When GaO (Immm) is calculated with DFT (PBEsol), the lowest optical phonon at the zone centre (negative if imaginary) is 151.0 cm⁻¹, the mean lattice thermal conductivity at 300 K is 15.39 W/(m K) and the mean lattice thermal conductivity at 300 K with a single isotope of each element is 15.49 W/(m K).
We ran hybrid DFT (HSE06) on Al2TaC3 (P-3m1) (ε_biax = +2% in the (10-10) plane, all other strains zero) and found that its lowest optical phonon at the zone centre (negative if imaginary) is -43.48 cm⁻¹.
We ran BEEF-vdW on HfSe (P-6m2) and found that its density of states within about 0.2 eV of the Fermi level is 0.081 states/eV per atom.
When InAl2As3 (Imm2) is calculated with GFN1-xTB (tight binding), the volume is 23 Å³/atom.
We ran DFT (LDA) on CdHg2Zn2Se5 (I-4m2) and found that its elastic constant C44 is 27.47 GPa, its Poisson's ratio (Hill average) is 0.356, its longitudinal speed of sound in a polycrystal is 3.600 km/s, its transverse speed of sound in a polycrystal is 1.703 km/s and its elastic Debye temperature is 194.2 K.
When Ga2CO (P-4m2) is calculated with AFQMC, the cohesive energy is 4.784 eV/atom.
We ran PET-OMat-S (machine-learned potential) on BaSb (P-62m) and found that its energy of formation is -1.0 eV/atom.
When Cd2La3In (P4/mmm) is calculated with DFT (PBEsol), the bulk modulus is 49 GPa.
We ran PET-MAD-S 1.6+D3(BJ) (machine-learned potential) on Rh3P3I5Br (P31m) and found that its bulk modulus is 40 GPa.
We ran hybrid DFT (HSE06) on ZnO (P3m1) and found that its computed band gap is 2.3 eV. In the lab, ZnO (phase not stated) shows a band gap of 3.2 eV (probably optical gap).
When W2IrNi (Pmm2) (uniaxial strain ∥ [100]: +3%) is calculated with BEEF-vdW, the density of states within about 0.2 eV of the Fermi level is 0.677 states/eV per atom, the mean Fermi velocity is 4.038 10⁵ m/s and the uniaxial stress, positive in tension is 11.60 GPa.
When θ-Al2O3 (at a pressure of 4.5 GPa) is calculated with PET-OMAD-S (machine-learned potential), the mean lattice thermal conductivity at 300 K is 40.02 W/(m K) and the mean lattice thermal conductivity at 300 K with a single isotope of each element is 40.10 W/(m K). In the lab, Al2O3 (phase not stated) at ambient pressure shows a thermal conductivity of 0.29 W/(cm K), or 29 W/(m K) (ceramic, 99 wt% Al2O3).
We ran HISS on TiSn (P63/mmc) (using the TiGe cell parameters) and found that its density of states within about 0.2 eV of the Fermi level is 0.266 states/eV per atom and its mean Fermi velocity is 4.882 10⁵ m/s.
When Mg4CdZnO6 (P-3m1) is calculated with hybrid DFT (HSE06), the volume is 10 Å³/atom.
When ZnGa2O4 (Imma) is calculated with HISS, the bulk modulus is 223 GPa. In the lab, ZnGa2O4 (spinel, Fd-3m) shows a bulk modulus of 233 GPa.
When Al2BNP2 (Cm) is calculated with DFT (PBEsol), the elastic Debye temperature is 732.7 K.